Simulation summary

Within rev-vdW-DF2, the reaction NiI2* → NiI* + I* on Ni(111) (remark: the saddle has no imaginary mode on a rigid slab) is found to have a r(Ni···I) of the scissile bond in the transition structure of 3.76 Å, a total net Bader charge of the adsorbed species in the TS geometry of -0.22 e and a ΔE_ZPE‡ for the forward reaction of -0.01 eV.